Calculated properties

adsorbate-free (111) surface of CoSi2 with Si/Co/Si as its top three atomic layers, C atom (bonded to 3 H and C) of intact adsorbed EtSH, adsorbed at an areal density of 0.91/nm²; RPBE ΔSCF on r2SCAN+rVV10 geometries (remark: its lab check passed, but had no case like this; the hole is probably overscreened in this small cell; a charge-transfer final state, so the main line may lie higher); C 1s XPS peak position on a Fermi-referenced binding-energy scale calibrated with one measured line: 285.45 eV
α-cristobalite SiO2(101) surface with 4.9 single silanol groups per nm², C atom (in a molecule with no bond to the surface; bonded to 3 H and C; one of 2 alike) of intact adsorbed Hf(MeCp)2Me(OMe), adsorbed at an areal density of 0.61/nm²; HSE06 ΔSCF on r2SCAN+rVV10 geometries (remark: its lab check passed, but had no case like this); C 1s binding energy (referenced to the vacuum level of the adsorbate-free surface, calibrated to one measured line): 290.23 eV
bare Ir(111) slab, C atom (bonded to 3 H and Si; one of 3 alike) of intact adsorbed SiMe3Cl, adsorbed at an areal density of 0.98/nm²; PBEsol ΔSCF on r2SCAN+rVV10 geometries (remark: its lab check passed, but had no case like this; at best metastable, as a reacted form is lower); C 1s XPS peak position on a Fermi-referenced binding-energy scale calibrated with one measured line: 283.85 eV
bare β-Si3N4(0001), C atom (bonded to H and 2 C, and to N of the surface; C-C 1.46 to 1.57 Å, C-surface N 1.54 Å) of intact adsorbed aniline, coverage 0.67 per nm²; PBEsol ΔSCF on r2SCAN+rVV10 geometries (remark: its lab check passed, but had no case like this; the surface is metastable, as it has a lower form); C 1s binding energy (referenced to the vacuum level of the adsorbate-free surface, calibrated to one measured line): 292.13 eV
clean (100) surface of TiN, C atom (bonded to 3 H and C) of intact adsorbed MeCHO, adsorbed at an areal density of 0.86/nm²; r2SCAN ΔSCF on r2SCAN+rVV10 geometries (remark: its lab check passed, but had no case like this; the hole is probably overscreened in this small cell); C 1s XPS peak position on a Fermi-referenced binding-energy scale calibrated with one measured line: 285.00 eV
bare Cu(100) slab, C atom (bonded to H and 2 C, and to Cu of the surface; one of 3 alike) of intact adsorbed pyridine, adsorbed at an areal density of 0.99/nm²; RPBE ΔSCF on r2SCAN+rVV10 geometries (remark: its lab check passed, but had no case like this); C 1s XPS peak position on a Fermi-referenced binding-energy scale calibrated with one measured line: 284.29 eV
hydroxylated α-Al2O3(0001) (15.3 bridging OH/nm²), C atom (in C8H10O2Ru; bonded to 2 H, C and Ru; one of 2 alike) of the adsorbed product of the step Ru(dmbd)(CO)3 → Ru(dmbd)(CO)2* + CO (dmbd = 2,3-dimethylbutadiene), adsorbed at an areal density of 0.73/nm²; r2SCAN ΔSCF on r2SCAN+rVV10 geometries (remark: its lab check passed, but had no case like this; the product may have lower forms); C 1s binding energy (referenced to the vacuum level of the adsorbate-free surface, calibrated to one measured line): 288.41 eV
hydroxylated monoclinic HfO2(-111), with 2.3 terminal OH and 2.3 bridging OH per nm², C atom (bonded to 3 H and Al, and to Hf of the surface) of intact adsorbed AlMe2(OiPr), coverage 0.76 per nm²; PBEsol ΔSCF on r2SCAN+rVV10 geometries (remark: its lab check passed, but had no case like this); C 1s binding energy (referenced to the vacuum level of the adsorbate-free surface, calibrated to one measured line): 288.20 eV
bare W(110) slab, C atom (in CH3In; bonded to 3 H and In) of reacted InMe3 (split into CH3In (on W) and 2 × CH3 (on W)), adsorbed at an areal density of 0.88/nm²; PBEsol ΔSCF on r2SCAN+rVV10 geometries (remark: its lab check passed, but had no case like this; other products may be lower; a charge-transfer final state, so the main line may lie higher); C 1s XPS peak position on a Fermi-referenced binding-energy scale calibrated with one measured line: 283.72 eV
bare RuAl(110), C atom (bonded to 3 H and N; C-N 1.47 Å; one of 6 alike) of intact adsorbed Ti(NMe2)4, coverage 1.00 per nm²; RPBE ΔSCF on r2SCAN+rVV10 geometries (remark: its lab check passed, but had no case like this); C 1s XPS peak position on a Fermi-referenced binding-energy scale calibrated with one measured line: 285.39 eV
bare Mo(110) slab, C atom (in CH3O; bonded to 3 H and O) of reacted Si(nPr)(OMe)3 (split into C5H13O2Si (on Mo) and CH3O (on Mo)), adsorbed at an areal density of 0.65/nm²; r2SCAN ΔSCF on r2SCAN+rVV10 geometries (remark: its lab check passed, but had no case like this; other products may be lower); C 1s XPS peak position on a Fermi-referenced binding-energy scale calibrated with one measured line: 286.17 eV
hydrogen-terminated silicon (111) with one hydrogen atom on each outermost silicon atom, C atom (in C5H9O2; bonded to 3 H and C; one of 2 alike) of reacted acetylacetone (enol) (turned into C5H9O2 (with H from the slab, on Si)), adsorbed at an areal density of 0.87/nm²; r2SCAN ΔSCF on r2SCAN+rVV10 geometries (remark: other products may be lower); C 1s binding energy (referenced to the vacuum level of the adsorbate-free surface, calibrated to one measured line): 289.37 eV
hydroxylated m-ZrO2(-111) slab with 4.5 bridge-bonded OH per nm² of surface, C atom (in C4H9S; bonded to 2 H, C and S) of reacted BuSH (split into C4H9S (on Zr) and H (on O)), adsorbed at an areal density of 0.75/nm²; r2SCAN ΔSCF on r2SCAN+rVV10 geometries (remark: its lab check passed, but had no case like this; other products may be lower); C 1s binding energy (referenced to the vacuum level of the adsorbate-free surface, calibrated to one measured line): 289.35 eV
Ru(0001) surface with a 1/4 ML p(2×2) oxygen adlayer in hcp hollow sites, C atom (bonded to 2 H, C and Ru; one of 2 alike) of intact adsorbed tricarbonyl(2,3-dimethylbutadiene)ruthenium, adsorbed at an areal density of 0.99/nm²; PBEsol ΔSCF on r2SCAN+rVV10 geometries (remark: its lab check passed, but had no case like this; at best metastable, as a reacted form is lower); C 1s XPS peak position on a Fermi-referenced binding-energy scale calibrated with one measured line: 283.83 eV
(0001) face of SiC (4H polytype) bearing one OH per uppermost Si atom, C atom (in C5H9N2, which has no bond to the surface; bonded to 3 H and N; one of 2 alike) of reacted 1,3-dimethylimidazol-2-ylidene (turned into C5H9N2 (with H from the slab, with no bond to the surface)), adsorbed at an areal density of 1.02/nm²; HSE06 ΔSCF on r2SCAN+rVV10 geometries (remark: an idealized termination; other products may be lower); C 1s binding energy (referenced to the vacuum level of the adsorbate-free surface, calibrated to one measured line): 292.38 eV; C 1s chemical shift referenced to the substrate's own C 1s line: 4.52 eV
bare amorphous InGaZnO4, C atom (bonded to O and 2 C, and to O of the surface) of intact adsorbed hexafluoroacetylacetone (enol), coverage 0.86 per nm²; HSE06 ΔSCF on r2SCAN+rVV10 geometries (remark: its lab check passed, but had no case like this; one small patch, and a learned potential made the glass; at best metastable, as a reacted form is lower; a bond of the surface opens); C 1s binding energy (referenced to the vacuum level of the adsorbate-free surface, calibrated to one measured line): 294.85 eV
gaseous tetrakis(diethylamido)zirconium (Zr(NEt2)4), C atom (bonded to 2 H, N and C; one of 8 alike), molecule in isolation; r2SCAN ΔSCF on r2SCAN+rVV10 geometries (remark: its lab check passed, but lacked some of these elements); C 1s core ionization energy (vacuum-level reference, calibrated using one measured peak): 290.69 eV; C 1s CLS relative to C coordinated to 4 H in an isolated CH4 molecule: -0.15 eV; initial-state C 1s chemical shift referenced to C bonded to 4 H atoms in the free CH4 molecule: 1.05 eV; screening contribution to the C 1s binding energy shift with respect to C bound to 4 H atoms in gaseous CH4: -1.20 eV
bare Rh(111), C atom (in C2H6Al; bonded to 3 H and Al, and to Rh of the surface) of reacted AlHMe2 (split into C2H6Al (on Rh) and H (on Rh)), coverage 1.01 per nm²; r2SCAN ΔSCF on r2SCAN+rVV10 geometries (remark: its lab check passed, but had no case like this; other products may be lower); C 1s XPS peak position on a Fermi-referenced binding-energy scale calibrated with one measured line: 283.46 eV
gaseous bis(cyclopentadienyl)dihydridotungsten (WCp2H2), C atom (bonded to H, 2 C and W; one of 10 alike), isolated molecule; r2SCAN ΔSCF on r2SCAN+rVV10 geometries (remark: its lab check passed, but lacked some of these elements); C 1s core ionization energy (vacuum-level reference, calibrated using one measured peak): 290.18 eV; C 1s CLS relative to C coordinated to 4 H in an isolated CH4 molecule: -0.66 eV; initial-state C 1s chemical shift referenced to C bonded to 4 H atoms in the free CH4 molecule: 1.01 eV; screening contribution to the C 1s binding energy shift with respect to C bound to 4 H atoms in gaseous CH4: -1.67 eV
gaseous N,N'-diisopropyl-N'',N''-dimethylguanidine (Hguan), C atom (bonded to 3 H and C; C-C 1.53 Å; one of 2 alike), molecule in isolation; r2SCAN ΔSCF on r2SCAN+rVV10 geometries; C 1s core ionization energy (vacuum-level reference, calibrated using one measured peak): 290.35 eV; C 1s CLS relative to C coordinated to 4 H in an isolated CH4 molecule: -0.49 eV; initial-state C 1s chemical shift referenced to C bonded to 4 H atoms in the free CH4 molecule: 0.33 eV; screening contribution to the C 1s binding energy shift with respect to C bound to 4 H atoms in gaseous CH4: -0.82 eV
bare Co(0001) slab, C atom (in C6H15NSi; bonded to H, N and 2 C; one of 2 alike) of reacted SiH3(NiPr2) (split into C6H15NSi (on Co) and 2 × H (on Co)), adsorbed at an areal density of 1.19/nm²; RPBE ΔSCF on r2SCAN+rVV10 geometries (remark: its lab check passed, but had no case like this; other products may be lower; the hole is probably overscreened in this small cell); C 1s XPS peak position on a Fermi-referenced binding-energy scale calibrated with one measured line: 286.01 eV
gaseous 2-dimethylaminoethanol (Hdmae), C atom (bonded to 2 H, O and C), molecule in isolation; PBEsol ΔSCF on r2SCAN+rVV10 geometries; C 1s core ionization energy (vacuum-level reference, calibrated using one measured peak): 291.97 eV; C 1s CLS relative to C coordinated to 4 H in an isolated CH4 molecule: 1.13 eV
gaseous (2,4-dimethylpentadienyl)(ethylcyclopentadienyl)ruthenium (Ru(EtCp)(dmpd)), C atom (bonded to 2 H and 2 C), molecule in isolation; RPBE ΔSCF on r2SCAN+rVV10 geometries (remark: its lab check passed, but lacked some of these elements); C 1s core ionization energy (vacuum-level reference, calibrated using one measured peak): 290.43 eV; C 1s CLS relative to C coordinated to 4 H in an isolated CH4 molecule: -0.41 eV
bare C54-TiSi2(001), C atom (bonded to O and W; C-O 1.15 Å, C-W 2.01 Å; one of 2 alike) of intact adsorbed W(CO)6, coverage 0.64 per nm²; PBEsol ΔSCF on r2SCAN+rVV10 geometries (remark: its lab check passed, but had no case like this; the thin slab distorts; the surface is metastable, as it has a lower form; at best metastable, as a reacted form is lower); C 1s XPS peak position on a Fermi-referenced binding-energy scale calibrated with one measured line: 285.92 eV
unpassivated germanium (100) in the p(2×2) tilted-dimer structure, C atom (bonded to 2 C and O) of intact adsorbed acetylacetone (enol), adsorbed at an areal density of 0.78/nm²; HSE06 ΔSCF on r2SCAN+rVV10 geometries (remark: less sure, as electrons probably drifted into a level that the hole pulls down); C 1s binding energy (referenced to the vacuum level of the adsorbate-free surface, calibrated to one measured line): 290.37 eV